Relaxed structures from a DFT study of these cases:
- an O vacancy with added F near the interface of orthorhombic HfO2(100) on amorphous SiO2
- an O vacancy near the interface of orthorhombic HfO2(100) on amorphous SiO2

They can include metastable forms and reference structures, such as a clean host or a free molecule. Learned potentials proposed many of the starting structures, and made any amorphous part.

A periodic cell (FHf50O174Si37, charge +1), relaxed in r2SCAN:
262
Lattice="11.2608 0 0 0.0512 11.2991 0 0 0 25.829" pbc="T T T"
O 9.652 7.991 -0.001
O 11.158 10.228 0.044
O 6.704 1.085 0.128
O 2.866 6.011 0.129
O 4.92 7.657 0.223
O 7.234 8.865 0.235
O 9.267 1.93 0.298
O 0.334 6.776 0.328
O 4.851 4.172 0.396
O 2.451 10.934 0.355
Hf 2.379 1.843 0.948
Hf 9.059 4.134 0.936
Hf 1.076 4.969 0.966
Hf 3.568 9.355 1.148
Hf 11.252 8.588 1.207
Hf 6.808 10.699 1.246
Hf 5.866 2.804 1.33
Hf 4.618 5.894 1.289
Hf 10.412 0.62 1.429
Hf 8.19 7.404 1.386
O 8.751 10.72 1.74
O 4.212 1.61 1.764
O 10.845 3.733 1.841
O 6.552 6.201 1.862
O 1.871 8.426 1.873
O 0.938 1.096 2.435
O 7.653 3.349 2.397
O 1.977 3.395 2.395
O 5.319 10.064 2.402
O 9.874 7.916 2.545
O 3.173 5.58 2.618
O 8.855 5.608 2.561
O 6.459 1.041 2.701
O 4.173 7.885 2.667
O 10.977 10.2 2.686
O 0.721 6.13 2.941
O 7.462 8.654 2.937
O 5.27 4.021 3.006
O 3.021 10.66 2.975
O 9.761 1.659 3.09
Hf 4.608 0.524 3.597
Hf 0.219 2.854 3.614
Hf 7.042 5.113 3.622
Hf 2.442 7.305 3.628
Hf 9.194 9.681 3.724
Hf 3.365 4.025 3.944
Hf 7.916 1.865 4.003
Hf 10.277 6.286 4.001
Hf 5.646 8.567 3.99
Hf 1.262 10.858 3.967
O 3.383 1.913 4.373
O 10.248 4.24 4.512
O 5.8 6.465 4.489
O 1.279 8.766 4.479
O 8.116 11.168 4.499
O 0.496 1.293 4.997
O 7.268 3.596 5.049
O 9.604 8.086 5.022
O 5.06 10.323 5.006
O 2.749 5.807 5.102
O 1.612 3.553 5.188
O 8.402 5.883 5.218
O 10.679 10.354 5.24
O 6.133 1.353 5.273
O 3.961 8.038 5.275
O 7.175 8.976 5.497
O 4.436 4.062 5.673
O 0.191 6.509 5.712
O 2.443 11.033 5.711
O 9.132 2.07 5.756
Hf 2.311 1.803 6.241
Hf 4.549 6.166 6.24
Hf 0.111 8.629 6.233
Hf 6.844 10.929 6.243
Hf 9.018 4.116 6.295
Hf 8.197 7.543 6.534
Hf 10.327 0.656 6.577
Hf 3.637 9.623 6.611
Hf 5.837 2.935 6.685
Hf 1.349 5.111 6.653
F 6.159 7.339 6.954
O 4.113 1.694 7.145
O 6.103 5.064 7.057
O 1.893 8.505 7.126
O 8.666 10.823 7.146
O 10.844 4.01 7.18
O 0.842 1.155 7.56
O 9.925 7.941 7.617
O 5.429 10.177 7.586
O 3.169 5.601 7.71
O 7.75 3.34 7.81
O 8.571 5.783 7.81
O 11.038 10.191 7.786
O 6.516 1.146 7.926
O 1.963 3.375 7.91
O 4.13 8.036 7.967
O 0.752 6.215 8.35
O 7.592 8.636 8.352
O 3.082 10.797 8.361
O 9.778 1.665 8.454
O 5.225 3.651 8.616
Hf 4.733 0.657 8.916
Hf 0.166 2.86 8.923
Hf 2.465 7.391 8.895
Hf 9.241 9.756 8.851
Hf 6.908 5.08 8.965
Hf 1.242 10.813 9.119
Hf 10.141 6.388 9.155
Hf 5.71 8.655 9.192
Hf 7.919 1.888 9.344
Hf 3.348 3.997 9.377
O 5.678 6.532 9.59
O 1.223 8.754 9.662
O 10.246 4.32 9.8
O 3.492 1.921 9.984
O 8.245 11.19 9.963
O 0.653 1.228 10.095
O 9.574 8.145 10.204
O 5.169 10.407 10.177
O 2.714 5.811 10.268
O 10.691 10.358 10.346
O 8.395 5.933 10.396
O 7.276 3.673 10.453
O 6.156 1.426 10.601
O 1.593 3.535 10.611
O 3.89 8.149 10.573
O 11.257 6.54 10.989
O 6.95 8.875 10.965
O 4.628 4.274 11.067
O 2.274 10.804 11.108
O 9.127 2.187 11.159
Hf 4.458 6.368 11.428
Hf 0.109 8.647 11.41
Hf 2.176 1.532 11.513
Hf 9.025 4.25 11.501
Hf 6.713 10.896 11.625
Hf 9.955 0.402 11.677
Hf 1.232 5.267 11.841
Hf 8.223 7.519 11.802
Hf 5.903 3.013 12.114
O 6.377 6.328 12.126
Hf 3.378 9.459 12.242
O 1.821 8.191 12.271
O 10.836 3.977 12.496
O 0.292 1.462 12.61
O 8.444 10.997 12.566
O 3.021 5.788 12.818
O 3.49 0.992 12.945
O 9.873 8.141 12.863
O 10.979 10.264 12.916
O 8.774 5.778 12.975
O 5.172 10.329 13.041
O 6.109 1.23 13.112
O 1.912 3.261 13.241
O 7.474 3.767 13.223
O 4.617 7.693 13.168
Si 0.298 2.859 13.401
O 7.282 8.243 13.525
O 4.554 3.395 13.586
Si 6.099 7.181 13.553
Si 4.804 0.486 13.761
O 0.813 5.846 13.767
Si 10.322 9.232 14.004
Si 7.828 5.114 14.14
O 2.7 9.808 14.112
Si 2.301 6.093 14.315
Si 3.17 3.472 14.376
O 6.494 5.977 14.601
O 0.331 8.664 14.811
O 11.005 2.692 14.858
O 9.194 9.584 15.105
O 2.892 4.848 15.166
O 2.575 7.406 15.185
Si 1.901 8.882 15.157
O 4.764 0.643 15.387
O 2.847 2.303 15.452
O 8.714 4.954 15.472
O 0.396 0.287 15.936
Si 11.037 1.754 16.175
Si 4.094 1.798 16.35
O 9.506 7.338 16.416
O 5.028 3.137 16.503
O 9.486 1.545 16.576
Si 9.21 8.928 16.607
Si 9.411 5.755 16.71
O 1.844 9.518 16.661
O 10.809 5.004 17.039
Si 0.605 10.457 17.115
O 0.568 2.608 17.295
O 7.472 3.082 17.256
O 7.789 9.143 17.402
O 10.46 9.653 17.366
Si 6.016 3.584 17.707
Si 8.658 2.164 17.815
O 3.673 1.372 17.86
Si 11.061 3.789 18.098
O 6.078 5.16 18.108
O 8.623 5.561 18.09
O 0.945 11.283 18.467
O 7.997 0.955 18.645
O 9.698 3.083 18.665
Si 7.075 8.907 18.869
O 5.546 2.76 19.016
Si 7.319 5.802 18.974
O 5.461 9.069 19.147
Si 4.245 1.854 19.321
O 0.687 4.292 19.322
O 7.295 7.372 19.27
O 1.256 6.892 19.642
Si 8.425 0.093 19.938
O 7.804 9.929 19.89
Si 0.342 10.936 19.926
O 10.06 11.295 19.99
O 4.713 0.556 20.135
O 0.521 9.353 20.059
Si 1.158 5.428 20.333
O 3.278 2.672 20.358
O 7.458 5.053 20.393
O 3.072 8.726 20.358
Si 1.54 8.222 20.529
Si 4.679 8.788 20.561
O 2.631 5.124 20.894
O 1.016 0.454 21.101
O 7.982 0.902 21.239
O 5.074 4.364 21.181
O 5.183 7.431 21.298
Si 3.559 3.921 21.389
O 0.168 5.511 21.62
Si 4.694 0.18 21.712
Si 6.576 4.621 21.671
O 5.051 9.906 21.681
O 1.093 7.919 22.065
O 7.212 3.269 22.258
O 3.273 0.448 22.381
Si 7.243 1.673 22.41
Si 1.695 0.659 22.531
O 5.757 1.057 22.553
O 6.489 5.779 22.808
Si 0.444 6.608 22.782
Si 5.457 7.029 22.844
O 3.355 3.697 22.992
O 1.39 2.13 23.142
O 4.066 6.7 23.597
O 10.35 6.777 23.643
O 1.226 10.877 23.637
O 6.141 8.231 23.714
O 8.11 1.412 23.759
O 1.592 6.18 23.825
Si 2.503 2.872 24.093
Si 2.804 6.936 24.601
O 3.341 1.79 24.948
Si 7.904 1.932 25.245
Si 10.143 6.445 25.227
O 2.613 8.454 25.152
Si 5.845 8.689 25.217
Si 1.13 11.068 25.221
O 1.855 3.586 25.463
O 10.634 4.795 25.487
O 7.399 3.431 25.599
O 5.167 10.11 25.619
O 0.579 1.241 25.738
O 8.596 5.903 25.778

A periodic cell (FHf50O174Si37, charge +1), relaxed in r2SCAN:
262
Lattice="11.2608 0 0 0.0512 11.2991 0 0 0 25.829" pbc="T T T"
O 11.166 10.242 0.019
O 6.716 1.083 0.13
O 2.873 6.024 0.157
O 4.933 7.659 0.208
O 9.28 1.902 0.292
O 0.339 6.761 0.318
O 7.24 8.845 0.278
O 4.854 4.129 0.424
O 2.455 10.922 0.385
Hf 2.431 1.843 0.931
Hf 9.09 4.11 0.929
Hf 1.094 4.95 0.918
Hf 3.555 9.295 1.071
Hf 11.272 8.585 1.156
Hf 6.818 10.699 1.244
Hf 5.894 2.783 1.341
Hf 4.631 5.88 1.252
Hf 10.446 0.615 1.423
Hf 8.215 7.38 1.391
O 8.77 10.695 1.749
O 4.244 1.579 1.788
O 10.883 3.679 1.829
O 6.567 6.169 1.852
O 1.87 8.413 1.885
O 7.696 3.312 2.401
O 2.046 3.398 2.425
O 5.36 10.055 2.42
O 0.975 1.089 2.451
O 9.926 7.897 2.528
O 8.879 5.58 2.558
O 4.186 7.893 2.643
O 6.488 1.016 2.713
O 3.278 5.573 2.664
O 11.026 10.19 2.655
O 0.766 6.088 2.93
O 5.321 3.953 3.046
O 7.512 8.589 3.024
O 3.049 10.661 3.034
O 9.79 1.607 3.115
Hf 4.626 0.507 3.603
Hf 0.296 2.832 3.591
Hf 7.043 5.077 3.607
Hf 2.453 7.298 3.589
Hf 9.263 9.661 3.684
Hf 7.938 1.804 3.995
Hf 3.441 4.05 3.997
Hf 10.312 6.261 3.964
Hf 5.659 8.557 3.965
Hf 1.286 10.836 3.966
O 3.505 1.948 4.469
O 10.324 4.202 4.501
O 5.844 6.496 4.48
O 1.266 8.741 4.482
O 8.071 11.036 4.523
O 0.525 1.282 5.028
O 7.294 3.549 5.035
O 9.554 8.051 5.005
O 2.758 5.806 5.099
O 5.077 10.316 5.055
O 1.695 3.529 5.205
O 8.467 5.772 5.168
O 3.946 8.054 5.237
O 10.685 10.331 5.229
O 6.167 1.294 5.298
O 9.132 1.997 5.747
O 4.661 4.245 5.721
O 0.183 6.503 5.708
O 2.466 11.028 5.732
O 6.936 8.774 5.752
Hf 0.112 8.587 6.211
Hf 2.323 1.786 6.269
Hf 9.114 4.04 6.261
Hf 4.562 6.328 6.256
Hf 6.86 10.862 6.277
Hf 8.125 7.313 6.46
Hf 10.353 0.624 6.587
Hf 5.841 2.871 6.626
Hf 1.387 5.111 6.624
Hf 3.673 9.642 6.614
O 10.935 3.981 7.14
O 6.41 6.206 7.087
O 1.939 8.499 7.1
O 8.672 10.693 7.144
O 4.143 1.7 7.201
O 0.851 1.139 7.598
O 9.828 7.951 7.593
O 7.601 3.484 7.674
O 3.161 5.632 7.671
O 5.469 10.184 7.73
O 8.763 5.676 7.792
O 4.272 7.938 7.838
O 11.087 10.173 7.763
O 6.562 1.173 7.94
O 2.016 3.369 7.901
O 9.746 1.877 8.334
O 0.763 6.238 8.32
O 5.255 3.923 8.425
F 7.465 8.339 8.373
O 3.115 10.751 8.381
Hf 2.487 7.38 8.84
Hf 9.35 9.632 8.813
Hf 0.205 2.888 8.911
Hf 6.906 5.242 8.878
Hf 4.792 0.64 8.965
Hf 1.267 10.783 9.143
Hf 10.176 6.373 9.16
Hf 7.901 2.104 9.274
Hf 3.43 4.013 9.333
Hf 5.53 8.701 9.381
O 1.204 8.709 9.624
O 8.662 0.215 9.677
O 5.64 6.572 9.667
O 10.273 4.344 9.796
O 7.728 10.453 9.88
O 3.545 1.93 9.981
O 0.576 1.213 10.105
O 2.718 5.798 10.231
O 9.526 8.113 10.196
O 10.713 10.286 10.328
O 7.241 3.754 10.406
O 8.365 5.956 10.363
O 4.97 10.452 10.384
O 3.825 8.155 10.489
O 6.271 1.387 10.572
O 1.601 3.514 10.591
O 11.257 6.536 11.002
O 6.736 8.746 11.035
O 9.132 2.259 11.125
O 4.623 4.265 11.054
O 2.21 10.819 11.106
Hf 4.441 6.362 11.429
Hf 0.138 8.617 11.429
Hf 2.172 1.556 11.495
Hf 9.019 4.28 11.486
Hf 10.043 0.459 11.596
Hf 6.616 10.855 11.744
Hf 1.241 5.252 11.83
Hf 8.183 7.514 11.831
Hf 5.91 3.036 12.099
O 6.342 6.264 12.172
O 1.837 8.221 12.272
Hf 3.343 9.511 12.294
O 8.45 11.055 12.362
O 10.829 3.996 12.487
O 0.318 1.5 12.613
O 3.01 5.793 12.807
O 9.85 8.183 12.841
O 3.452 0.962 12.936
O 10.95 10.317 12.897
O 8.753 5.796 12.97
O 6.046 1.234 13.093
O 4.603 7.717 13.125
O 1.919 3.298 13.228
O 7.467 3.776 13.216
O 5.156 10.32 13.188
Si 0.304 2.897 13.404
O 7.266 8.219 13.54
O 4.553 3.397 13.573
Si 6.071 7.176 13.566
O 0.802 5.85 13.747
Si 4.753 0.509 13.808
Si 10.301 9.281 13.981
Si 7.802 5.13 14.142
O 2.688 9.875 14.144
Si 2.28 6.125 14.299
Si 3.174 3.517 14.368
O 6.463 5.973 14.626
O 0.308 8.704 14.782
O 11.016 2.725 14.859
Si 1.875 8.923 15.15
O 9.169 9.625 15.083
O 2.903 4.896 15.153
O 2.553 7.446 15.155
O 4.744 0.707 15.422
O 2.832 2.355 15.447
O 8.713 4.971 15.457
O 0.381 0.315 15.941
Si 11.033 1.786 16.176
Si 4.064 1.863 16.373
O 9.487 7.366 16.387
O 4.998 3.199 16.523
O 9.475 1.596 16.559
Si 9.181 8.955 16.582
Si 9.403 5.784 16.695
O 1.801 9.524 16.667
O 10.803 5.04 17.035
Si 0.573 10.478 17.117
O 0.561 2.639 17.298
O 7.455 3.114 17.25
O 7.758 9.154 17.38
O 10.421 9.683 17.353
Si 6.005 3.623 17.721
Si 8.649 2.205 17.805
O 3.642 1.425 17.876
Si 11.056 3.825 18.096
O 6.071 5.194 18.133
O 8.611 5.592 18.072
O 0.865 0.001 18.469
O 8.005 0.985 18.63
O 9.688 3.124 18.657
Si 7.06 8.925 18.857
O 5.548 2.778 19.019
Si 7.325 5.831 18.983
O 5.445 9.063 19.142
Si 4.247 1.876 19.333
O 0.689 4.32 19.32
O 7.311 7.4 19.282
O 1.276 6.904 19.661
Si 8.415 0.117 19.924
O 7.779 9.963 19.866
Si 0.331 10.948 19.934
O 10.046 11.294 20.001
O 4.729 0.564 20.118
O 0.525 9.367 20.065
Si 1.17 5.439 20.346
O 3.292 2.68 20.384
O 7.476 5.076 20.398
O 3.072 8.749 20.385
Si 1.542 8.239 20.547
Si 4.682 8.795 20.57
O 2.637 5.123 20.916
O 1 0.477 21.103
O 7.967 0.93 21.221
O 5.09 4.386 21.173
O 5.179 7.438 21.311
Si 3.581 3.932 21.409
O 0.181 5.517 21.632
Si 4.704 0.189 21.697
Si 6.589 4.641 21.673
O 5.083 9.919 21.673
O 1.085 7.933 22.079
O 3.275 0.439 22.346
O 7.223 3.288 22.264
Si 7.239 1.691 22.403
Si 1.705 0.679 22.523
O 5.751 1.083 22.544
O 6.498 5.791 22.815
Si 0.453 6.614 22.796
Si 5.459 7.036 22.857
O 3.409 3.696 23.013
O 1.421 2.155 23.129
O 4.08 6.706 23.625
O 10.353 6.764 23.649
O 1.244 10.901 23.637
O 8.108 1.41 23.749
O 6.17 8.235 23.716
O 1.605 6.198 23.842
Si 2.548 2.857 24.099
Si 2.811 6.958 24.629
O 3.346 1.743 24.942
O 2.632 8.484 25.145
Si 7.917 1.924 25.239
Si 10.147 6.434 25.232
Si 5.875 8.689 25.217
Si 1.158 11.079 25.22
O 1.9 3.578 25.464
O 10.644 4.776 25.482
O 7.424 3.423 25.602
O 5.204 10.113 25.617
O 0.607 1.247 25.756
O 8.608 5.888 25.791
O 9.65 7.985 25.821

A periodic cell (FHf50O174Si37, charge +1), relaxed in r2SCAN:
262
Lattice="11.2608 0 0 0.0512 11.2991 0 0 0 25.829" pbc="T T T"
O 9.642 8.005 -0.001
O 11.16 10.263 0.013
O 6.713 1.106 0.128
O 2.866 6.043 0.172
O 4.938 7.666 0.192
O 9.275 1.938 0.299
O 0.327 6.78 0.324
O 7.24 8.86 0.266
O 4.853 4.157 0.443
O 2.452 10.94 0.367
Hf 2.428 1.865 0.922
Hf 9.078 4.138 0.943
Hf 1.082 4.965 0.908
Hf 3.557 9.315 1.043
Hf 11.259 8.609 1.155
Hf 6.821 10.714 1.228
Hf 4.623 5.91 1.268
Hf 10.443 0.645 1.414
Hf 5.893 2.807 1.352
Hf 8.209 7.405 1.404
O 8.773 10.721 1.738
O 4.243 1.599 1.77
O 10.874 3.707 1.83
O 6.554 6.212 1.89
O 1.86 8.443 1.87
O 0.97 1.12 2.437
O 7.693 3.344 2.421
O 2.04 3.425 2.415
O 5.346 10.071 2.381
O 9.92 7.926 2.547
O 8.87 5.613 2.574
O 4.174 7.904 2.607
O 11.024 10.218 2.644
O 6.491 1.032 2.712
O 3.279 5.591 2.691
O 0.75 6.114 2.938
O 7.508 8.638 3.005
O 3.041 10.681 3.013
O 9.789 1.632 3.111
O 5.322 3.966 3.063
Hf 4.619 0.518 3.581
Hf 0.291 2.865 3.588
Hf 7.04 5.113 3.636
Hf 2.429 7.331 3.56
Hf 9.273 9.696 3.679
Hf 5.651 8.574 3.935
Hf 1.28 10.863 3.949
Hf 7.942 1.828 4.003
Hf 3.444 4.056 4.001
Hf 10.299 6.299 3.99
O 3.496 1.965 4.44
O 10.313 4.244 4.504
O 5.791 6.503 4.509
O 1.25 8.756 4.475
O 8.088 11.062 4.515
O 0.536 1.313 5.003
O 9.55 8.114 5.05
O 5.074 10.323 5.003
O 7.288 3.577 5.056
O 2.737 5.838 5.122
O 1.686 3.562 5.205
O 8.433 5.846 5.198
O 3.896 8.09 5.184
O 10.706 10.363 5.226
O 6.186 1.289 5.299
O 9.157 2.049 5.744
O 4.652 4.259 5.737
O 0.17 6.519 5.727
O 6.915 8.768 5.682
O 2.451 11.044 5.71
Hf 9.096 4.093 6.249
Hf 4.448 6.364 6.191
Hf 0.134 8.626 6.239
Hf 2.306 1.813 6.251
Hf 6.876 10.853 6.263
Hf 8.203 7.468 6.55
Hf 10.364 0.655 6.58
Hf 5.84 2.849 6.627
Hf 3.654 9.675 6.581
Hf 1.354 5.124 6.664
F 6.366 6.055 7.024
O 4.127 1.683 7.127
O 1.971 8.491 7.109
O 8.704 10.825 7.127
O 10.9 3.982 7.171
O 0.867 1.146 7.584
O 9.918 7.945 7.609
O 5.398 10.274 7.625
O 7.651 3.432 7.699
O 3.167 5.638 7.687
O 8.7 5.723 7.79
O 4.359 7.933 7.787
O 11.056 10.181 7.779
O 6.55 1.149 7.942
O 2.007 3.386 7.915
O 7.539 8.687 8.226
O 9.77 1.73 8.41
O 5.257 3.73 8.447
O 0.795 6.243 8.351
O 3.099 10.756 8.37
Hf 9.243 9.724 8.833
Hf 4.742 0.718 8.932
Hf 0.213 2.863 8.94
Hf 7.006 5.005 8.948
Hf 2.57 7.4 8.858
Hf 1.256 10.784 9.139
Hf 10.189 6.368 9.155
Hf 5.702 8.89 9.219
Hf 7.95 1.874 9.346
Hf 3.427 4.023 9.359
O 6.342 6.937 9.375
O 5.294 5.957 9.623
O 1.26 8.718 9.627
O 10.284 4.303 9.803
O 3.479 1.944 9.948
O 8.279 11.219 9.935
O 0.626 1.207 10.108
O 9.568 8.116 10.158
O 2.669 5.824 10.28
O 10.699 10.311 10.329
O 5.094 10.527 10.275
O 7.286 3.664 10.437
O 8.445 5.878 10.391
O 4.013 8.118 10.44
O 6.179 1.46 10.627
O 1.59 3.522 10.611
O 7.014 9.023 10.898
O 11.245 6.522 11.009
O 9.15 2.184 11.14
O 4.521 4.198 11.143
O 2.256 10.806 11.113
Hf 0.162 8.607 11.401
Hf 2.176 1.549 11.509
Hf 9.037 4.239 11.515
Hf 4.325 6.351 11.517
Hf 10.001 0.394 11.653
Hf 8.191 7.543 11.736
Hf 6.737 10.953 11.681
Hf 1.208 5.243 11.859
O 6.306 6.403 12.031
Hf 5.865 3.022 12.156
O 1.899 8.148 12.194
Hf 3.37 9.487 12.284
O 10.827 3.957 12.513
O 0.309 1.454 12.618
O 8.477 11.069 12.575
O 9.85 8.164 12.8
O 3.505 0.996 12.925
O 2.981 5.732 12.894
O 8.737 5.808 12.944
O 11.008 10.254 12.89
O 5.195 10.342 13.076
O 6.106 1.256 13.159
O 7.455 3.796 13.204
O 4.575 7.731 13.16
O 1.906 3.251 13.262
Si 0.296 2.843 13.422
O 7.275 8.274 13.446
Si 6.085 7.239 13.492
O 4.549 3.402 13.666
Si 4.8 0.493 13.785
O 0.757 5.838 13.779
Si 10.311 9.231 13.964
Si 7.796 5.156 14.113
O 2.697 9.826 14.121
Si 3.146 3.472 14.421
Si 2.226 6.07 14.369
O 6.447 6.01 14.522
O 0.32 8.645 14.762
O 10.982 2.682 14.869
Si 1.881 8.885 15.141
O 9.192 9.584 15.076
O 2.81 4.828 15.229
O 2.549 7.404 15.183
O 4.747 0.64 15.408
O 2.82 2.281 15.474
O 8.666 4.987 15.452
O 0.384 0.289 15.941
Si 11.019 1.749 16.192
Si 4.074 1.791 16.372
O 9.492 7.348 16.4
O 4.993 3.141 16.518
O 9.469 1.535 16.592
Si 9.191 8.937 16.582
O 1.809 9.503 16.649
Si 9.389 5.765 16.691
O 10.781 4.999 17.01
Si 0.586 10.452 17.114
O 7.453 3.084 17.235
O 0.544 2.612 17.31
O 7.767 9.15 17.377
O 10.435 9.658 17.355
Si 6.001 3.589 17.704
Si 8.633 2.173 17.817
O 3.672 1.357 17.883
Si 11.033 3.803 18.094
O 6.066 5.165 18.1
O 8.609 5.569 18.074
O 0.943 11.266 18.466
O 7.965 0.977 18.66
O 9.669 3.102 18.662
Si 7.062 8.914 18.852
O 5.551 2.764 19.016
Si 7.308 5.809 18.963
O 5.45 9.075 19.151
Si 4.26 1.849 19.334
O 0.65 4.324 19.317
O 7.281 7.379 19.25
O 1.252 6.905 19.664
Si 8.414 0.096 19.933
O 7.804 9.929 19.869
Si 0.333 10.945 19.929
O 9.999 0.011 19.962
O 4.757 0.56 20.144
O 0.51 9.365 20.097
Si 1.146 5.436 20.343
O 3.287 2.662 20.365
O 7.459 5.066 20.383
O 3.067 8.739 20.369
Si 1.537 8.234 20.552
Si 4.676 8.789 20.57
O 2.618 5.107 20.89
O 0.996 0.486 21.092
O 5.071 4.383 21.149
O 7.979 0.874 21.256
O 5.174 7.429 21.305
Si 3.566 3.921 21.385
O 0.173 5.516 21.643
Si 4.704 0.179 21.719
Si 6.571 4.624 21.653
O 5.057 9.903 21.691
O 1.104 7.922 22.089
O 7.201 3.262 22.226
O 3.269 0.453 22.347
Si 7.24 1.67 22.409
Si 1.698 0.69 22.514
O 5.76 1.049 22.578
O 6.484 5.767 22.804
Si 0.454 6.612 22.806
Si 5.455 7.022 22.85
O 3.399 3.698 22.992
O 1.408 2.166 23.118
O 4.075 6.7 23.622
O 1.233 10.913 23.627
O 10.351 6.783 23.654
O 6.18 8.217 23.705
O 8.119 1.44 23.758
O 1.599 6.19 23.858
Si 2.536 2.871 24.086
Si 2.811 6.961 24.63
O 3.337 1.764 24.931
O 2.635 8.492 25.13
Si 7.913 1.953 25.244
Si 10.137 6.453 25.237
Si 5.88 8.694 25.199
Si 1.15 11.098 25.209
O 1.891 3.599 25.451
O 10.629 4.795 25.482
O 7.414 3.45 25.615
O 5.206 10.121 25.585
O 0.601 1.268 25.743
O 8.595 5.911 25.802
